Computed values

DFT-r2SCAN run on Nb3Au2 [I4/mmm], Ca substituting for Au, 1 in 10 finished: density of states within about 0.4 eV of the Fermi level = 0.627 states/eV per atom
r2SCAN+rVV10 run on AlCo2Ge [Fm-3m], Ga substituting for Al, 1 in 8 finished: density of states within about 0.4 eV of the Fermi level = 0.304 states/eV per atom, spin polarisation near the Fermi level = 36.55 %, net spin moment of the cell = 11.07 μB, largest spin moment on one atom = 0.809 μB
DFT-PBEsol run on CdSe [Fm-3m], Hf substituting for Cd, 12.5% Hf finished: density of states within about 0.4 eV of the Fermi level = 0.361 states/eV per atom
DFT-r2SCAN run on Ni4Fe3Mn [P2/m], neutral Mn vacancy defect, 32-atom cell finished: density of states within about 0.4 eV of the Fermi level = 0.631 states/eV per atom, spin polarisation near the Fermi level = -53.69 %, net spin moment of the cell = 54.31 μB, largest spin moment on one atom = 3.585 μB